Calculated properties

Y(TeO3)Cl (space group Pnma, #62)
functional: r²SCAN
mean Bader basin volume (Y): 12.8 Å³
mean Bader basin volume (Te): 21.2 Å³
mean Bader basin volume (Cl): 33.6 Å³
mean Bader basin volume (O): 16.6 Å³

Cd3(AsO4)2 (space group P21/c, #14)
functional: r²SCAN
mean Bader basin volume (Cd): 15.8 Å³
mean Bader basin volume (As): 7.7 Å³
mean Bader basin volume (O): 15.1 Å³

Ti3Ta3Ir2 (space group R32, #155)
functional: r²SCAN
mean Bader basin volume (Ti): 10.2 Å³
mean Bader basin volume (Ta): 16.4 Å³
mean Bader basin volume (Ir): 24.9 Å³

TaCrMn4 (space group F-43m, #216)
functional: r²SCAN
mean Bader basin volume (Ta): 16.6 Å³
mean Bader basin volume (Cr): 12.9 Å³
mean Bader basin volume (Mn): 13.2 Å³